Computed values

a regular Si-O bond near the interface of amorphous HfO2 on amorphous SiO2, 1.3 Å into the amorphous SiO2 from interface 1, total charge 0, reaction: Si-O + a free H atom → Si• + H-O | r2SCAN+rVV10 (remark: one path at one site in one model; the bonds that change differ from those named; the path may cross electronic states; an end point may not be fully relaxed; more than one step, with one saddle converged; not checked against measurements) | energy of the transition state relative to the neutral site alone and a free H atom: 1.83 eV
an O vacancy near the interface of amorphous SiO2 on monolayer MoS2, 2.5 Å into the amorphous SiO2 from interface 1, total charge 0, reaction: among the atoms of Si-Si + a free H atom, a step that breaks S-H and Si-Si and forms Si-O and Si-H | HISS (remark: one path at one site in one model; a more direct path may be much lower; may include a change elsewhere in the stack; more than one step, with one saddle converged; not checked against measurements) | energy of the transition state relative to the neutral site alone and a free H atom: 0.17 eV
an O vacancy near the interface of amorphous SiO2 on amorphous InGaZnO4, 5.9 Å into the amorphous SiO2 from interface 2, total charge 0, reaction: Si-Si + a free H atom → Si• + H-Si, or a bridge of H | DFT (r2SCAN) (remark: one path at one site in one model; not checked against measurements) | energy of the transition state relative to the neutral site alone and a free H atom: -0.07 eV